r2SCAN+SOC gives the V-Zn-Cd-Ga compound VZn2CdGa3 in C2/m a formation energy of -0.05 eV/atom.

OFR2 predicts that the Ag-In compound AgIn4 in I4/m (remark: doubtful: it includes the strain energy of another functional's geometry) has a formation energy of 0.04 eV/atom.

DFT (r2SCAN) gives Hf2CoGe2 in P4/mbm a formation energy of -0.55 eV/atom.

hybrid DFT (HSE06) gives the W-Mo-Cr compound WMo2Cr in P4mm (remark: doubtful: it includes the strain energy of another functional's geometry) a formation energy of 0.29 eV/atom.

DFT (r2SCAN) predicts that the Zr-Rh-Cu-Al compound Zr3RhCu2Al3 in P-62m has a formation energy of -0.64 eV/atom.

hybrid DFT (HSE06) gives ordered Sc0.2In0.4Al0.2Ga0.2N in Cm a formation energy of -0.67 eV/atom.

DFT (LDA) gives Ru2RhCo5 in P3m1 (remark: doubtful: it includes the strain energy of another functional's geometry) a formation energy of 0.11 eV/atom.

MACE-MPA-0 (machine-learned potential) predicts that the Ta-Rh-Cu compound TaRhCu4 in F-43m has a formation energy of -0.12 eV/atom.

hybrid DFT (HSE06) predicts that the Hf-Ni-Cu-Al compound Hf2NiCu3Al2 in P3m1 (remark: doubtful: it includes the strain energy of another functional's geometry) has a formation energy of -0.41 eV/atom.

DFT-PBEsol gives FeSeO in P2_1/c a formation energy of -0.64 eV/atom.

SevenNet-l3i5+D3(BJ) (machine-learned potential) gives the lithium copper silver oxide Li10CuAgO8 in C2/m a formation energy of -1.59 eV/atom.

optB88-vdW predicts that the cesium potassium rubidium sulfide Cs3KRb2S6 in Imm2 (remark: doubtful: it includes the strain energy of another functional's geometry) has a formation energy of -1.13 eV/atom.

DFT-PBEsol gives the thallium zinc tin selenide Tl2ZnSnSe4 in I-42m a formation energy of -0.43 eV/atom.

DFT (r2SCAN) gives K2ZrF6 (potassium hexafluorozirconate) in C2/c a formation energy of -3.70 eV/atom.

DFT (r2SCAN) predicts that Zr3Fe2Cu in P4/mmm has a formation energy of -0.03 eV/atom.

hybrid DFT (HSE06) gives the strontium platinum palladium phosphide Sr2Pt2Pd2P3 in I-4m2 (remark: doubtful: it includes the strain energy of another functional's geometry) a formation energy of -1.08 eV/atom.

DFT (r2SCAN) predicts that PuSb (plutonium monoantimonide) in Fm-3m has a formation energy of -1.05 eV/atom. Experimentally, it has a formation enthalpy of -150 kJ/mol (298 K).

rev-vdW-DF2 predicts that a sheet of Pd5SnSe2 in I4/mmm (1 layer) (remark: doubtful: it includes the strain energy of another functional's geometry) has a formation energy of -0.24 eV/atom.

rVV10 gives an atomically thin sheet of GeBi2Se4 in R-3m (1-layer slab) a formation energy of -0.29 eV/atom.

WC predicts that the Sc-Pd-Ga compound Sc5PdGa4 in P4/mmm (remark: doubtful: it includes the strain energy of another functional's geometry) has a formation energy of -0.71 eV/atom.

DFT (r2SCAN) gives Cd2HgSeTe2 in Cmc21 a formation energy of -0.48 eV/atom.

DFT (r2SCAN) gives the Sc-V-Ru compound ScV4Ru5 in P4/mmm a formation energy of -0.38 eV/atom.

DFT-PBEsol predicts that ordered Mg0.25Cd0.75Se0.25Te0.75 in Pm has a formation energy of -0.53 eV/atom.

TM predicts that Pd5Te in Cmmm (remark: doubtful: it includes the strain energy of another functional's geometry) has a formation energy of -0.22 eV/atom.

rVV10 predicts that VPt2S4Te2 in C2/m has a formation energy of -0.41 eV/atom.

DFT-PBEsol gives the Nb-Ir-Ga compound NbIr5Ga4 in P4/mmm a formation energy of -0.46 eV/atom.

r2SCAN+SOC gives the Ru-Pd compound Ru3Pd4 in C2/m (remark: doubtful: it includes the strain energy of another functional's geometry) a formation energy of 0.15 eV/atom.

DFT (r2SCAN) gives the palladium telluride Pd13Te3 in Fd-3m a formation energy of -0.22 eV/atom.

mBEEF predicts that La4N2O3 in C2/m (remark: doubtful: it includes the strain energy of another functional's geometry) has a formation energy of -2.72 eV/atom.

DFT-PBEsol gives InGa3AsSb3 in Cm a formation energy of 0.01 eV/atom.

hybrid DFT (HSE06) gives the iron silicide Fe11Si in Cmmm (remark: doubtful: it includes the strain energy of another functional's geometry) a formation energy of 0.02 eV/atom.

SevenNet-0 (machine-learned potential) predicts that Ti3Ru in Cmcm has a formation energy of -0.43 eV/atom.